DFT results

AlSc [#221], Cu impurity, chemical potentials bounded by the elemental phases or spontaneous vacancy formation, competing compounds not considered; r2SCAN (remark: this method missed its lab check; may not be converged with the cell's size; this route is in doubt); equilibrium Ea for Sc-vacancy-assisted diffusion from the ground-state site, Sc-rich 4.30 eV; equilibrium activation energy Q for diffusion via Sc vacancies in the Al-rich limit, measured from its lowest-energy site 1.87 eV